First-principles data

trigonal Hf₂Al₃C₄ [P3m1] by DFT-r2SCAN → mean atomic volume 11.8 Å³/atom
monoclinic Cl₂·2H₂O [P2₁/c] by r2SCAN+D4 → magnetization M 0.00 μB per atom
orthorhombic BaVO₃ [Cmc2₁] by r2SCAN+U+rVV10 → ΔHf -2.87 eV/atom
hexagonal LiBa₄AsSe₃ [P6₃/mmc] by DFT-r2SCAN → theoretical density 4.77 g/cm^3, energy above the convex hull of competing phases 2 meV atom⁻¹, crystal binding energy relative to isolated atoms 4.23 eV/atom
orthorhombic BaNiO₂ [Cmcm] by DFT-r2SCAN → ΔHf -2.06 eV/atom
orthorhombic Rb₂Be₃(CN₂)₄ [C222] by DFT-r2SCAN → mean atomic volume 14.5 Å³/atom
tetragonal silver perrhenate [I4̄2m] by DFT-r2SCAN → magnetization M 0.00 μB per atom
tetragonal Mn₃SiN₄ [I4̄2m] by DFT-r2SCAN → computed VBM–CBM gap 0.00 eV